gas-phase reaction SiH3(NiPr2) → SiH3(NHiPr) + propene | CCSD(T)//PBE0-D3(BJ) (remark: not checked against measurements) | one-step enthalpic barrier at 298 K 285.6 kJ/mol